Simulation summary

A C atom (in CH3N; bonded to 3 H and N) of the adsorbed product of the step NMe2* → NMe* + CH3* (earlier: NMe2 is adsorbed alone) on bare Ru(0001) surface (adsorbed at an areal density of 0.99/nm²) was studied in PBEsol ΔSCF on r2SCAN+rVV10 geometries (remark: its lab check passed, but had no case like this; the product may have lower forms), where its BE(C 1s) relative to the Fermi edge with single-line experimental calibration equals 285.12 eV. Within PBEsol ΔSCF on r2SCAN+rVV10 geometries, a C atom (in a molecule with no bond to the surface; bonded to H and 2 C; one of 2 alike) of intact adsorbed thiophene on a-Al2O3 (7.2 OH/nm²) (adsorbed at an areal density of 0.90/nm²) (remark: its lab check passed, but had no case like this; one small patch, and a learned potential made the glass; the surface is metastable, as it has a lower form; a bond of the surface opens) is found to have a C 1s BE (vs. E_vac of the adsorbate-free surface, one-point calibration to experiment) of 289.61 eV. Within PBEsol ΔSCF on r2SCAN+rVV10 geometries, a C atom (in C6H16MoN3; bonded to N and 3 C) of the adsorbed product of the step O-Mo(NtBu)2(NMe2)* → O-Mo(NtBu)(NMe2)(NH)* + Me2C=CH2 (earlier: Mo(NtBu)2(NMe2)2 binds at O-H and loses NMe2 as HNMe2) on α-cristobalite SiO2(101) with 4.9 single silanols per nm² (coverage 0.61 per nm²) (remark: its lab check passed, but had no case like this; the product may have lower forms) is found to have a C 1s BE (vs. E_vac of the adsorbate-free surface, one-point calibration to experiment) of 291.69 eV. Within HSE06 ΔSCF on r2SCAN+rVV10 geometries, a C atom (bonded to 3 H and C; one of 2 alike) of gaseous butane (isolated molecular species) is found to have a C 1s BE (vs. E_vac, one-point calibration to experiment) of 290.48 eV and a XPS chemical shift of C 1s vs. C bonded to 4 H in CH4(g) of -0.36 eV. Within RPBE ΔSCF on r2SCAN+rVV10 geometries, a C atom (bonded to 3 H and C; one of 6 alike) of gaseous triisopropylgallium (Ga(iPr)3) (isolated molecular species) (remark: its lab check passed, but lacked some of these elements) is found to have a C 1s BE (vs. E_vac, one-point calibration to experiment) of 290.12 eV and a XPS chemical shift of C 1s vs. C bonded to 4 H in CH4(g) of -0.73 eV. Within r2SCAN ΔSCF on r2SCAN+rVV10 geometries, a C atom (bonded to 3 H and N; C-N 1.47 Å; one of 6 alike) of intact adsorbed Ti(NMe2)4 on bare, unpassivated (110) NiAl (adsorbed at an areal density of 1.08/nm²) (remark: its lab check passed, but had no case like this) is found to have a BE(C 1s) relative to the Fermi edge with single-line experimental calibration of 285.41 eV. A C atom (in CH3; bonded to 3 H, and to Al of the surface) of reacted SiMe3(NMe2) (split into C4H12NSi (on Al and N) and CH3 (on Al)) on bare, unpassivated (10-10) AlN (adsorbed at an areal density of 1.08/nm²) was studied in PBEsol ΔSCF on r2SCAN+rVV10 geometries (remark: its lab check passed, but had no case like this; other products may be lower), where its C 1s BE (vs. E_vac of the adsorbate-free surface, one-point calibration to experiment) equals 288.13 eV. Within RPBE ΔSCF on r2SCAN+rVV10 geometries, a C atom (bonded to 2 C and N) of intact adsorbed aniline on bare, unpassivated (100) TiN (adsorbed at an areal density of 0.86/nm²) (remark: its lab check passed, but had no case like this) is found to have a BE(C 1s) relative to the Fermi edge with single-line experimental calibration of 286.04 eV.